Computed values

LDA gives VSiP [P4/nmm] an electronic density of states near the Fermi level (within about 0.2 eV) of 0.208 states/eV per atom.
PBEsol predicts that BaAg2GeSe3S [No. 8] (-1.5% (010) biaxial strain) has a V/N of 25 A^3/atom.
Measurements on unstrained ZnS (4H, P63mc) find a = 3.82, c = 12.48 Å. Measurements on unstrained ZnS (wurtzite, P63mc) find a density of 4.088 g/cm³. PBEsol predicts that 4H-ZnS (uniaxial [0001] strain of -1%) has a lattice parameter a of 3.796 Å, a cell length c of 12.27 Å, a crystal density of 4.225 g cm⁻³, an average nearest-neighbor distance of 2.314 Å, a shortest center-to-vertex distance in the Zn coordination polyhedron of 2.311 Å and a longest Zn bond length in the first coordination shell of 2.319 Å.
r²SCAN+D3(BJ) gives In3B5N5P3 [No. 156] a formation energy from the elements of 0.3 eV/atom.